First-principles data

formula & case & theory & remark & Ru 3d5/2 CLS relative to the substrate component [eV] & initial-state contribution to the Ru 3d5/2 core-level shift relative to the substrate peak [eV] & final-state component of the Ru 3d5/2 CLS (referenced to the substrate line) [eV] \\
\hline
bare RuAl(110) & surface Ru atom (bonded to 6 Al and 4 Ru, and to C of the adsorbate; 0.1 Å above the adsorbate-free surface's top heavy atom; one of 2 alike) beside reacted ZnMe2 (split into CH3Zn (on Ru) and CH3 (on Al and Ru)), coverage 1.00 per nm² & r2SCAN ΔSCF on r2SCAN+rVV10 geometries & its lab check passed, but had no case like this; other products may be lower & 0.10 & 0.22 & -0.12 \\